DFT results

1. the reaction Pt(CH3)3(Cp)* → Pt(CH3)2(Cp)* + CH3* on Si-terminated PtSi(011) (axes b < a < c) precovered with 5.7 I per nm², 1.58 nm² cell: RPBE//rev-vdW-DF2 (remark: the surface itself rearranges; it binds differently on the clean surface) energy of the transition state less that on the clean surface, both relative to the gas 1.82 eV
2. the reaction RhF6* → RhF5* + F* on Rh(111) precovered with 23.8 B per nm², 1.01 nm² cell: r2SCAN+rVV10//rev-vdW-DF2 (remark: the same calculation in rev-vdW-DF2 missed its lab check on clean surfaces' barriers; the layer has a lower arrangement that the search missed; the surface itself rearranges; counts from the reactant's rearranged layer; the slab's lower magnetic state isn't used; it binds differently on the clean surface) energy of the transition state less that on the clean surface, both relative to the gas -3.00 eV
3. reaction Ni(CH2CHCH2)(Cp)* → Ni(CH2CHCH2)* + (Cp)* on Si-terminated NiSi2(111) precovered with 15.6 Ni per nm², cell cross-section 1.15 nm^2: RPBE//rev-vdW-DF2 (remark: close to its periodic image, so may depend on the cell's size; it binds differently on the clean surface; the clean surface's value is doubtful; the top lies below the separated reactants or products) energy of the transition state less that on the clean surface, both relative to the gas -0.39 eV
4. the reaction Ru(C6H6)(tmm)* + O* → Ru(cyclo[CCHCHCHCHCH])(tmm)* + OH* on Ru(0001) precovered with 10.1 O per nm², 1.59 nm² cell, tmm: trimethylenemethane: RPBE//rev-vdW-DF2 (remark: only an estimate, as no saddle converged; the clean surface's cell may differ in width) energy of the transition state less that on the clean surface, both relative to the gas 0.85 eV
5. reaction SiH3N(CH3)2* → SiH2N(CH3)2* + H* on Si-terminated IrSi(011) (axes b < a < c) precovered with 2.5 CH2CHCH2 per nm², cell cross-section 1.57 nm^2: optB88-vdW//rev-vdW-DF2 (remark: the same calculation in rev-vdW-DF2 missed its lab check on clean surfaces' barriers; the layer rearranges into a higher form than its reference, and a lower one may exist; the clean surface's value is doubtful) energy of the transition state less that on the clean surface, both relative to the gas 1.06 eV
6. the reaction Co(acac)3* → Co(CH3C(O)CHC(CH2)O)(acac)2* + H* on Si-terminated CoSi2(111) precovered with 6.1 H per nm², 1.49 nm² cell, acac: acetylacetonate: r2SCAN+rVV10//rev-vdW-DF2 (remark: the same calculation in rev-vdW-DF2 missed its lab check on clean surfaces' barriers; it binds differently on the clean surface) energy of the transition state less that on the clean surface, both relative to the gas 0.35 eV
7. formation of OH* and H* from H<sub>2</sub>O* on the Ir(111) slab with EtCp preadsorbed at a surface density of 1.9 nm⁻², cell cross-section 1.61 nm^2: RPBE//rev-vdW-DF2 (remark: it binds differently on the clean surface; the clean surface's cell may differ in width) energy of the transition state less that on the clean surface, both relative to the gas 0.22 eV
8. surface reaction SiCl<sub>4</sub>* → SiCl<sub>3</sub>* + Cl* on CsCl-type RuSi (110), Ru/Si-terminated, carrying 6.2 Cl per nm² beforehand, cell cross-section 0.97 nm^2: rev-vdW-DF2 (remark: this method missed its lab check on clean surfaces' barriers; the search may have missed a lower arrangement of the layer; DFT didn't follow the whole path; the clean surface's value is doubtful) energy of the transition state less that on the clean surface, both relative to the gas 1.05 eV